Simulation summary

formula	symmetry	case	method	remark	result
BaMg4Ge2Si	P4/mmm, tetragonal	neutral germanium interstitial (Ge_i), 32-atom host supercell	AM05	-	average DOS within approximately ±0.4 eV of the Fermi level 0.239 states/eV per atom
MgYSc4 (101) surface	P4/mmm, tetragonal	9.6 Å thin film	HSE06	-	average DOS within approximately ±0.2 eV of the Fermi level 1.011 states/eV per atom
A15 V3Pd	-	substitutional tin on the vanadium site (Sn_V), 1 of 24 replaced	WC	-	average DOS within approximately ±0.4 eV of the Fermi level 1.258 states/eV per atom
La3Mn2Sb3O14	R-3m	Fe substituting for Mn (8-fold site), 1 in 4	GGA-PBEsol	doubtful: the run may have ended in a false, metastable or unconverged electronic or spin state	ΔE_sub 1.47 eV
TiNb2Ge6	C222	Sb substituting for Ge (next to 5 Ge, 2 Nb and 3 Ti), 1 in 24	rev-vdW-DF2	-	average DOS within approximately ±0.4 eV of the Fermi level 0.358 states/eV per atom
Co2FeAl	Fm-3m	Cu substituting for Fe, 1 in 8	HSE06	doubtful: it includes the strain energy of another functional's geometry	ΔE_sub 1.64 eV
RbNaHgF6 (11-20) surface	P312, trigonal	8.8 Å thin film	r²SCAN	-	EA 7.77 eV
CaIrO4	P21/c, monoclinic	substitutional osmium on the iridium site (Os_Ir), 1 of 4 replaced	r²SCAN	-	unit-cell parameter a 5.408 Å; length of lattice vector b 5.139 Å; c-axis lattice parameter 5.147 Å; average of the 6 shortest interatomic distances from the doping site 1.895 Å; volume change per atom 0.470 %
CuSeO4	P-1, triclinic	substitutional nitrogen on the oxygen site (N_O) (site 2 of 4), 1 of 24 replaced	GGA-PBEsol	-	calculated widest band gap in the vicinity of the Fermi level 0.850 eV; calculated HOMO-LUMO energy gap ΔE_HL 0.318 eV
alpha-ZrSi (110) surface	Pnma, orthorhombic	5.0 Å thin film	GGA-PBEsol	-	average DOS within approximately ±0.2 eV of the Fermi level 0.579 states/eV per atom
W2V2S7Se	P3m1, trigonal	neutral vanadium vacancy (Vac_V) (next to 6 S), 36-atom host supercell	HSE06+D3(BJ)	-	average DOS within approximately ±0.4 eV of the Fermi level 0.085 states/eV per atom; maximum local spin moment 1.089 μB
Ca4CoNi3O4	Fmmm, orthorhombic	-	HSE06	-	average DOS within approximately ±0.4 eV of the Fermi level 0.055 states/eV per atom; spin polarization ratio near the Fermi energy -66.34 %; maximum local spin moment 1.181 μB
SnTeS4	P2/m, monoclinic	freestanding sheet, 4 layers thick	HSE12s	-	EA 5.02 eV
CrAl7	Fm-3m, cubic	neutral chromium vacancy (V_Cr), 32-atom host supercell	rev-vdW-DF2	-	average DOS within approximately ±0.4 eV of the Fermi level 0.480 states/eV per atom; spin polarization ratio near the Fermi energy -2.14 %; total spin magnetic moment of the cell 7.651 μB; maximum local spin moment 2.518 μB
NbMo2Se6	Cm, monoclinic	-	rVV10	-	average DOS within approximately ±0.4 eV of the Fermi level 0.440 states/eV per atom
CdAl4Sb4S	R3m	(11-20) surface, 4.3 Å film	HSE06	-	EA 3.40 eV